First-principles data

At the GGA-PBEsol level, NaBiS₂ [R3m] (55% unlike-species pairs, R3m ordering) shows an E_f of -0.72 eV per atom.

At the PET-OMAD-S (machine-learned potential) level, AgAlS₂ [R3m] shows an E_f of -0.72 eV per atom.

At the rMS-RPBEl level, WMoCr₂C₂ [Pm] shows an E_f of 0.02 eV per atom.

At the LDA level, Al₆Si₅ [R-3c] shows an electron effective mass m* of 0.23 m_0.

According to rSCAN, PbRuO₃ [P2₁/m] has a cell volume per atom of 13.0 Å^3/atom.

At the SevenNet-0+D3(BJ) (machine-learned potential) level, HfSnS3Se [Pm] shows a lowest zone-center optical phonon frequency (negative if imaginary) of 59.97 1/cm.

At the r²SCAN level, Sr₂PdAuIn₄ [Amm2] shows a cell volume per atom of 25.2 Å^3/atom.

At the TM level, RuIr2Ge [Fm-3m] shows an electronic density of states near the Fermi level (within about 0.2 eV) of 1.484 states/eV per atom, an average electron speed at the Fermi level of 2.380 10⁵ m/s, a spin polarisation in the vicinity of the Fermi level of -36.69 % and a largest single-site spin moment (m_max) of 0.914 μ_B.

At the r2SCAN+rVV10 level, NiFe [R-3m] (remark: doubtful: it includes the strain energy of another functional's geometry) shows a ΔE relative to P42/mmc of 88.67 meV atom⁻¹.

At the PET-OMat-S (machine-learned potential) level, AgCu₆In [P-6m2] shows a cell volume per atom of 13.8 Å^3/atom.

According to PBEsol+DMFT, MoAu₄ [I4/mmm] has a largest paramagnetic-state d-shell local moment at long times of 0.208 μ_B, a maximum instantaneous local moment of a d shell of 1.825 μ_B and a mass enhancement m*/m of 1.119.

According to TASK, Au2CdSiSe4 [I-42m] has an electron effective mass m* of 0.06 m_0.